{"compound": "rock-salt InN", "space_group": "Fm-3m", "system": "-0.75% biaxial strain in the (001) plane", "method": "LDA", "strain energy [meV per atom]": 1.423, "direction-averaged in-plane stress σip (positive for tension) [GPa]": -2.546}
{"compound": "BaSr2Sn3O9", "space_group": "P4/mmm", "system": "+1.6% biaxial strain in the (001) plane, other dimensions held", "method": "PET-OMAD-S+D3(BJ) (machine-learned potential)", "strain energy [meV per atom]": 8.028, "direction-averaged in-plane stress σip (positive for tension) [GPa]": 5.747}
{"compound": "MgCo6Ge6", "space_group": "P6/mmm", "system": "+1% biaxial strain in the (10-10) plane, other dimensions held", "method": "SevenNet-l3i5 (machine-learned potential)", "strain energy [meV per atom]": 3.150, "direction-averaged in-plane stress σip (positive for tension) [GPa]": 3.701}
{"compound": "Al3Ga2CuO8", "space_group": "Cm", "system": "shear strain of +2.25% between the [001] and [010] directions", "method": "PBEsol", "remark": "doubtful: the cell may not be fully relaxed", "strain energy [meV per atom]": 1.208, "τ [GPa]": 1.603}
{"compound": "stannite copper cadmium germanium selenide", "system": "+0.75% (110) biaxial strain", "method": "r2SCAN", "strain energy [meV per atom]": 0.806, "direction-averaged in-plane stress σip (positive for tension) [GPa]": 0.814}
{"compound": "MoSiC2", "space_group": "P63mc", "system": "-1% (0001) biaxial strain", "method": "SevenNet-l3i5 (machine-learned potential)", "strain energy [meV per atom]": 3.209, "direction-averaged in-plane stress σip (positive for tension) [GPa]": -4.511}
{"compound": "CdI2-type hafnium(IV) selenide", "system": "shear strain of +0.75% between the [11-20] and [0001] directions", "method": "optB88-vdW", "strain energy [meV per atom]": 0.045, "τ [GPa]": 0.069}
{"compound": "Ti6HfC7", "space_group": "R-3m", "system": "-1.5% (0001) biaxial strain", "method": "PET-OMat-S (machine-learned potential)", "strain energy [meV per atom]": 7.422, "direction-averaged in-plane stress σip (positive for tension) [GPa]": -7.723}
{"compound": "TiZrBa2O6", "space_group": "P4/mmm", "system": "+1.5% (001) biaxial strain", "method": "rigid-ion Morse (force field)", "strain energy [meV per atom]": 6.094, "direction-averaged in-plane stress σip (positive for tension) [GPa]": 4.552}
{"compound": "BaPbTi2O6", "space_group": "Pmm2", "system": "-1.5% biaxial strain in the (100) plane", "method": "PBE", "strain energy [meV per atom]": 2.362, "direction-averaged in-plane stress σip (positive for tension) [GPa]": -1.874}
{"compound": "GeSi2O6", "space_group": "C2", "system": "+2% [100] uniaxial strain", "method": "LDA", "remark": "doubtful: it includes the strain energy of another functional's geometry", "strain energy [meV per atom]": 4.204}
{"compound": "C (carbon)", "space_group": "Fd-3m", "system": "-0.5% (111) biaxial strain", "method": "PBEsol", "strain energy [meV per atom]": 1.210, "direction-averaged in-plane stress σip (positive for tension) [GPa]": -6.519}
{"compound": "Ti2CO2", "space_group": "I-4m2", "system": "-2.4% (110) biaxial strain", "method": "PET-OMat-S+D3(BJ) (machine-learned potential)", "strain energy [meV per atom]": 6.107, "direction-averaged in-plane stress σip (positive for tension) [GPa]": -3.582}
{"compound": "In5P3Sb2", "space_group": "Cm", "system": "+2.4% (001) biaxial strain", "method": "r²SCAN+rVV10", "strain energy [meV per atom]": 9.263, "direction-averaged in-plane stress σip (positive for tension) [GPa]": 2.128}
{"compound": "Ti4AlN3", "space_group": "P63/mmc", "system": "-0.8% biaxial strain in the (0001) plane", "method": "PBEsol", "strain energy [meV per atom]": 1.891, "direction-averaged in-plane stress σip (positive for tension) [GPa]": -3.684}
{"compound": "CdAuSb", "space_group": "F-43m", "system": "+1.2% [001] uniaxial strain", "method": "PET-OMat-S (machine-learned potential)", "strain energy [meV per atom]": 0.146, "σ_uniaxial (tensile > 0) [GPa]": 0.143}